Computed values

vdW-DF3-opt2 run on strontium magnesium fluoride (space group P21) finished: calculated band gap = 6.7 eV
r2SCANh run on zinc-blende aluminum nitride finished: calculated band gap = 4.6 eV; vs experimental value: band gap = 5.34 eV (zincblende)
DD-RSH-CAM with spin-orbit coupling run on Sn2Ta2O7 (space group Fd-3m), on the r2SCAN structure finished: calculated band gap = 2.5 eV
r2SCAN+U run on NiCO3 (space group R-3c) finished: calculated band gap = 4.1 eV
PBE0 run on CsTbCdSe3 (space group Cmcm), lattice parameters and atomic positions from r2SCAN+rVV10 (remark: 4f levels left out) finished: calculated band gap = 3.8 eV; vs experimental value: band gap = 2.67 eV (single crystal, (010) face)
B3LYP run on P2Se5 (space group P21/c) (remark: it relaxed far from the starting structure) finished: calculated band gap = 3.0 eV
PBE0 run on lithium metasilicate (space group Cmc21), structure relaxed at the r²SCAN level finished: calculated band gap = 7.9 eV
HSE06+D3 run on orthoferrite SmFeO3 (space group Pnma) (remark: 4f levels left out) finished: calculated band gap = 3.6 eV; vs experimental value: optical gap = 2.06 eV
G₀W₀@HSE06 run on Ag2Nb(S2)(P2S6) (space group Pnma), structure relaxed at the r²SCAN level finished: calculated band gap = 3.2 eV
HSE06 with spin-orbit coupling run on cesium silver indium chloride double perovskite, lattice parameters and atomic positions from r2SCAN+rVV10 finished: calculated band gap = 2.4 eV
HSE06 run on lithium nitrate (space group R-3c) finished: calculated band gap = 5.2 eV
LDA run on infinite-layer LaNiO2 finished: calculated band gap = 0.0 eV